According to DFT-r2SCAN, an O atom (bonded to 1 In, 1 Ga and 1 Zn; 3.32 Å from the defect) at interstitial H (charge -1; as a hydroxyl; nearest metals Zn at 2.4 Å, Ga at 2.5 Å, Ga at 2.5 Å, In at 2.7 Å and Zn at 3.2 Å) in non-crystalline InGaZnO₄ (remark: not checked against measurements; a learned potential made the glass; metals trap two of the electrons, and in HSE06 such forms are almost never as stable as charge +1; includes a lasting rearrangement of the glass; without the cell's charged background, about 0.2 eV higher per unit of positive charge; with the core hole its sign may differ) has an initial-state O 1s core-level binding energy shift relative to the O average in the defect-free film of -0.57 eV and an initial-state chemical shift of the O 1s XPS binding energy from the same atom's defect-free value of -0.07 eV.